Calculated properties

(0 0 1)-oriented cotunnite-type manganese(II) fluoride surface, film 6.9 angstroms in thickness; r2SCAN (remark: not the ground state; doubtful: the cells may differ in a second way, such as a distortion that only some of them made, so their differences needn't come from the stated change); γ_surf 0.27 J/m²
(1 1 0)-oriented Zr₃RuO surface [Cmcm], film 6.3 angstroms in thickness; HSE12 (remark: doubtful: it includes the strain energy of another functional's geometry); γ_surf 1.87 J/m²
(11-20)-oriented BaHfAu₂Ga₂ surface [P-6m2], film 6.7 angstroms in thickness; HSE06 (remark: doubtful: it includes the strain energy of another functional's geometry); γ_surf 1.18 J/m²
Zn2PAt [I-42d], (110) surface, 4.2 Å film; mBEEF (remark: doubtful: it includes the strain energy of another functional's geometry); γ_surf 0.31 J/m²